DFT results

Compound	Symmetry	System	Theory	Remark	Result
BaCaHf<sub>2</sub>O<sub>6</sub>	#123	-	GGA-PBEsol	doubtful	direction-averaged hole mass m<sub>h</sub> (harmonic mean) 1.196 m_0
SnHfO<sub>3</sub>	#148	+3% (0001) biaxial strain	rev-vdW-DF2	-	direction-averaged hole mass m<sub>h</sub> (harmonic mean) 0.661 m_0; E<sub>strained</sub> − E<sub>unstrained</sub> 18.16 meV per atom; mean in-plane stress σ<sub>∥</sub> (positive = tensile) 5.609 GPa
Pb<sub>8</sub>S<sub>6</sub>SeTe	#166	-0.5% strain applied along the [0001] axis	GGA-PBE	doubtful	direction-averaged hole mass m<sub>h</sub> (harmonic mean) 0.146 m_0
Sn<sub>2</sub>SbTaO<sub>6</sub>	#25	-	LDA	doubtful	direction-averaged hole mass m<sub>h</sub> (harmonic mean) 0.757 m_0